First-principles data

SnGe₄C (#156) by DFT (r2SCAN) → electronic density of states near the Fermi level (within about 0.2 eV) 0.163 states/eV per atom
rock-salt LuSe(1 1 0) surface, 3.9 Å thin film by DFT (PBEsol) → electronic density of states near the Fermi level (within about 0.2 eV) 0.982 states/eV per atom
C54 TiSi₂(0 0 1) surface (#70), 17.0 Å thin film by DFT (PBE) → electronic density of states near the Fermi level (within about 0.2 eV) 0.469 states/eV per atom
NiCu₅(0 1 0) surface (#12), 11.3 Å thin film by DFT (PBE) → electronic density of states near the Fermi level (within about 0.2 eV) 0.413 states/eV per atom
Cd₂SSe(1 1 0) surface (#123), 13.8 Å thin film by PBEsol+D3(BJ) (remark: doubtful) → electronic density of states near the Fermi level (within about 0.2 eV) 0.106 states/eV per atom
TiSn₂Se₆ (#148) by PBE+D3(BJ) → electronic density of states near the Fermi level (within about 0.2 eV) 0.438 states/eV per atom
ScRu, (110) surface slab, approximately 9 Å thick, with Zr on the outermost Sc sites by DFT (PBE) (remark: doubtful: the average over energy may be far from the value at the Fermi level itself, and can even change the other way) → electronic density of states near the Fermi level (within about 0.2 eV) 0.991 states/eV per atom
Sn₂Ge₂H, isolated sheet by rVV10 → electronic density of states near the Fermi level (within about 0.2 eV) 0.026 states/eV per atom
HfTiGeSi3 (C2), (100) surface, 8.6 Å film by DFT (r2SCAN) → electronic density of states near the Fermi level (within about 0.2 eV) 0.416 states/eV per atom
PtGe₂, (010) surface slab, ~12 Å thick by DFT (PBEsol) → electronic density of states near the Fermi level (within about 0.2 eV) 0.438 states/eV per atom
PdSn₄(0 0 1) surface (#68), 6.4 Å thin film by DFT (r2SCAN) → electronic density of states near the Fermi level (within about 0.2 eV) 0.439 states/eV per atom
MoReS2Se2 (Cm), sheet, 2 layers by PBE+D3(BJ) → electronic density of states near the Fermi level (within about 0.2 eV) 0.445 states/eV per atom